Calculated properties

Calculations on the (131) surface of BaV2O6 [C222] with DFT (r2SCAN) yield a surface energy per unit area of 0.59 J/m².

Calculations on the (20$\bar{1}$) facet of Re$_{2}$Ho$_{2}$C$_{3}$ [#12] with DFT (PBEsol) yield a surface energy per unit area of 2.33 J/m².

With DFT (r2SCAN), we obtain for the (11-20) surface of Fe4AlGe [P3m1] a surface energy per unit area of 1.47 J/m².

With DFT (r2SCAN), we obtain for the (100) facet of Ir$_{6}$Ba$_{5}$O$_{18}$ [#204] (remark: perhaps lowered by a distortion) a surface energy per unit area of 0.93 J/m².

Calculations on the (0001) surface of Bi2Ge2S5 [P-3m1] with r2SCAN+D4 yield a surface energy per unit area of 0.12 J/m².

Calculations on the (110) facet of IrNiScSi$_{3}$ [#139] (non-spin-polarized) with DFT (r2SCAN) yield a surface energy per unit area of 1.87 J/m².

Calculations on the (131) facet of GaPr$_{3}$Te$_{2}$ [#12] with r2SCAN+rVV10 yield a surface energy per unit area of 0.72 J/m².

Calculations on the (31-1) surface of Cu2ZnSnTe2Se2 [C2] with r2SCAN+rVV10 yield a surface energy per unit area of 0.52 J/m².

Calculations on the (0001) facet of CdI2-type silicon disulfide with r2SCAN+rVV10 yield a surface energy per unit area of 0.15 J/m².

With DFT (r2SCAN), we obtain for the (100) facet of In$_{5}$Au$_{2}$Mg$_{4}$ [#10] a surface energy per unit area of 0.57 J/m².

With DFT (r2SCAN), we obtain for the (100) surface of AgCdAlTe3 [Cm] (remark: may be polar) a surface energy per unit area of 0.33 J/m².

Calculations on the (11$\bar{1}$) facet of monoclinic indium niobate with r2SCAN+rVV10 yield a surface energy per unit area of 1.20 J/m².

With DFT (r2SCAN), we obtain for the (110) facet of AlInAg$_{2}$Se$_{2}$S$_{2}$ [#5] a surface energy per unit area of 0.40 J/m².

Calculations on the (210) facet of Al$_{3}$GaAs$_{4}$ [#215] with DFT (r2SCAN) yield a surface energy per unit area of 1.01 J/m².

With DFT (r2SCAN), we obtain for the (101) facet of defect chalcopyrite Al$_{2}$HgS$_{4}$ (remark: may be polar) a surface energy per unit area of 0.52 J/m².

Calculations on the (10$\bar{1}$1) facet of Al$_{7}$Au$_{3}$Ho [#167] with r2SCAN+rVV10 yield a surface energy per unit area of 1.56 J/m².